HISS predicts that the point defect Al_Hf in hafnium zirconate (HfZrO₄) (space group Pc, monoclinic) (total magnetic moment 2 μB for q = +1 and 1 μB for q = 0) (remark: the same atoms are lower as another defect; the host also self-traps holes; such values missed their lab check) has an E_abs for hole photoemission to the valence band from q = +1 (vertical) of 2.40 eV.

LAK on r2SCAN geometries gives a Ga atom (bonded to 4 O; 3.50 Å from the defect) at interstitial H (charge -1; as a hydroxyl; nearest metals Zn at 2.3 Å, Zn at 2.4 Å, In at 2.4 Å, Zn at 2.5 Å and Ga at 3.3 Å) in amorphous mixed oxide of indium, gallium and zinc in the atomic proportions 2:1:2 (remark: such values missed their lab check; a learned potential made the glass; it may ionize in a larger cell; metals trap two of the electrons, and in HSE06 such forms are almost never as stable as charge +1) a ⁷¹Ga quadrupole coupling C_Q (eQV_zz/h) of -11.2 MHz.

LAK on r2SCAN geometries gives an O atom (bonded to 3 In; to 4 In without the defect; 2.35 Å from the defect) at an O vacancy (charge +2; the missing O was bonded to 3 In; nearest metals In at 2.0 Å, In at 2.5 Å, In at 3.4 Å, In at 3.5 Å and In at 3.7 Å) in amorphous In-Zn oxide (In:Zn = 2:1) (remark: such values missed their lab check; a learned potential made the glass) a nuclear quadrupole coupling constant C_Q of ¹⁷O of 4.66 MHz.

r2SCAN+rVV10 predicts that ZnO in the flat-layer P6_3/mmc-type hexagonal structure (planarity imposed), 25% of cation sites occupied by Cd (Zn₃₆Cd₁₂O₄₈ SQS supercell, one configuration, coherent with wurtzite (0001) at +2% biaxial strain) (remark: not checked against measurements) has a ΔE relative to the wurtzite film of 136.2 meV per formula unit.

ωB97M-V/SMD//B3LYP-D4 gives N(CH₃)₄⁺-assisted Si–Ge cleavage by aqueous OH⁻ in the SiH(GeH₃)₂-GeH₃ model of SiGe (extra explicit H2O: 3, etchant: 1 mol/L, preassociated, mechanism: associative) (remark: this method missed its lab check; no saddle was found, so a constrained structure stands in for it) a G_rel(TS2) at 25 °C (Si–Ge bond rupture, isolated reactants = 0) of 27.0 kJ/mol.

r2SCAN-D4/SMD//B3LYP-D4 predicts that aqueous etching of the Hf–O linkage of the cluster Hf(OH)₃-OY(OH)₂(H₂O), a model of doped or mixed HfO₂, by HCl (via initial addition of the incoming ligand to the metal, 1 M etchant as a preformed complex, 3 added explicit waters) (remark: this method missed its lab check; the metal has fewer neighbors than in many solids, so may react far more easily than its film; the metal may hold too few waters; ωB97M-V's barriers on metals are below measured ones; forms with a further bridge, which can be much lower, were left out) has an activation free energy at 25 °C (largest rise from the reactants or any earlier minimum) of 57.8 kJ/mol and a log10 of the reaction rate per bond in 1/s from the Eyring equation at 25 °C with the preassociated etchant complex at 1 M of 2.7.

rev-vdW-DF2//r2SCAN+rVV10 predicts that the etch step *GaBr + Br2(g) → *GaBr-Br + Br (on 1 As), where Br is shared with Ga (Br2 splitting its Br-Br bond; once the site has reacted with 1 Br2) on bare GaAs(110) (1.35 nm² cell) (remark: not checked against measurements; a barrierless path may exist; a higher saddle may lie on the way; a lower path may exist; the molecule first splits at other atoms; the saddle covers only a later part of the step) has a reaction barrier relative to the initial structure of the pathway of 0.57 eV and a ΔE_TS vs. isolated reactants of -1.45 eV.

rev-vdW-DF2 gives cyclo[C(CHCH2)CHCHCHCH] adsorbed on Ru/Si-terminated CsCl-type RuSi(110) precovered with 14.4 Si per nm² (A = 0.97 nm²) (remark: the surface itself rearranges; the layer rearranges into a higher form than its reference, and a lower one may exist) a d_min(C–Si), adsorbate C to surface Si of 1.92 Å and a max. C-C bond length (adsorbate) of 1.55 Å.

r²SCAN gives an O atom (bonded to 2 Ga and 1 Zn; 3.75 Å from the defect) at an O vacancy (charge 0; the missing O was bonded to 3 Ga; nearest metals Ga at 1.5 Å, Ga at 1.8 Å, Ga at 2.4 Å, Zn at 3.2 Å and Ga at 3.5 Å) in a-Ga-Zn-O (cation ratio Ga:Zn = 5:1) (remark: not checked against measurements; a learned potential made the glass; with the core hole its sign may differ) an initial-state O 1s core-level binding energy shift relative to the O average in the defect-free film of 0.28 eV and an initial-state O 1s core-level shift (CLS) from the same atom's binding energy in the pristine structure of 0.37 eV.

HSE06 ΔSCF on r2SCAN geometries gives a Zn atom (with a share of the trapped electrons; neighbours O at 2.01, 2.08 and 2.25 Å; nearest metal Zn at 2.52 Å; 2.78 Å from the defect) at interstitial H (charge -1; as a hydroxyl; nearest metals Zn at 2.5 Å, Zn at 2.5 Å, Zn at 2.8 Å, Zn at 2.9 Å and Ga at 3.0 Å) in a-Ga-Zn-O (cation ratio Ga:Zn = 1:5) (remark: not checked against measurements; a learned potential made the glass; metals trap two of the electrons, and in HSE06 such forms are almost never as stable as charge +1; includes a lasting rearrangement of the glass; without the cell's charged background, about 0.2 eV higher per unit of positive charge) a core-electron binding energy shift ΔCEBE of Zn 2p from the Zn mean in the defect-free film of 0.61 eV.

DD-r2SCAN predicts that the Sc_Hf–Va_O center in monoclinic hafnium(IV) oxide (O site type: 3 × Hf at mean 2.08 Å, spin polarization 0 μB at q = +1 and 1 μB at q = 0, metastable minimum used for q = 0) (remark: such values missed their lab check) has a vertical emission energy for recombination of a conduction band electron with the defect in charge state +1 of 0.77 eV and a Franck-Condon photoionization energy for electron release from charge 0 of 3.40 eV.

r2SCAN on r2SCAN+rVV10 geometries gives a substrate-free Hf₀.₅Zr₀.₅O₂ film with a thickness of 6 cation layers, cut parallel to the (001) plane of the polar Pca21 crystal (P ∥ c, Hf/Zr layer-ordered, 1×2 supercell, passivated by 2 OH⁻ on the +P face and 2 H⁺ on the −P face, 2 Nd_Hf + 1 V_O per 53 Å², dopants in the top cation layer of the −P face) (remark: not checked against measurements) a Nd solution energy with hexagonal Nd₂O₃ as source and monoclinic HfO₂ as sink of -0.587 eV per Nd.